Calculated properties

[rev-vdW-DF2//r2SCAN+rVV10] Re(0001) with 3.8×10¹⁴ cm⁻² Cl adsorbed on the terrace, etch step *ReCl + *Cl → ReCl2(g) (the Re is an adatom, and takes Cl from the terrace), A = 1.05 nm² per surface cell (remark: not checked against measurements; a higher saddle may lie on the way): Ea = 0.59 eV, transition-state energy relative to the adsorbed products = 0.60 eV
[r2SCAN+rVV10] H-terminated GaN(0001), reaction GaCl(g) + H* → GaHCl* (insertion in a surface bond) at a surface Ga atom, H on 3 of every 4 surface atoms, 1.05 nm² slab cell (remark: not checked against measurements): Ea from the adsorbed state = 1.88 eV, apparent barrier referenced to separated reactants = 0.03 eV, reverse activation barrier Ea(rev) = 1.90 eV